Computed values

Sn4S5Se3 (space group R3m), uniaxial strain ∥ [1-100]: -2.25%; PET-OMAD-S (machine-learned potential); strain-induced change in total energy 2.595 meV atom⁻¹; uniaxial stress (+ tensile, − compressive) -1.552 GPa
MnFeCo3Ni3 (space group P4mm), +2% uniaxial strain along [110]; MEAM (force field); strain-induced change in total energy 2.952 meV atom⁻¹; uniaxial stress (+ tensile, − compressive) 4.100 GPa
tantalum dioxyfluoride (TaO2F) (space group P4/mmm), uniaxial strain ∥ [110]: +1.5%; PET-OMAD-S (machine-learned potential); strain-induced change in total energy 2.132 meV atom⁻¹; uniaxial stress (+ tensile, − compressive) 3.086 GPa
Mg3Se2Te (space group P3m1), +0.75% biaxial strain in the (0001) plane; WC; strain-induced change in total energy 0.672 meV atom⁻¹; average of the two in-plane principal stresses (tension taken as positive) 0.483 GPa
ZrWSn2S8 (space group C2/m), +1.12% shear strain between [010] and [001]; MACE-MPA-0 (machine-learned potential); strain-induced change in total energy 0.121 meV atom⁻¹; τ 0.151 GPa
Pb3S2Se (space group P-3m1), uniaxial strain ∥ [0001]: +0.75%; PBE; strain-induced change in total energy 0.224 meV atom⁻¹; uniaxial stress (+ tensile, − compressive) 0.386 GPa
PbCdSnTe3 (space group Cm), uniaxial strain ∥ [100]: +4.5%; PET-OMat-S (machine-learned potential); strain-induced change in total energy 3.434 meV atom⁻¹; uniaxial stress (+ tensile, − compressive) 0.758 GPa
rutile vanadium dioxide, +1.2% isotropic strain within the (110) plane; PET-OMat-S (machine-learned potential) (remark: doubtful: it relaxed to a cell whose proportions differ from the given one's by over 8%); strain-induced change in total energy 4.768 meV atom⁻¹; average of the two in-plane principal stresses (tension taken as positive) 6.051 GPa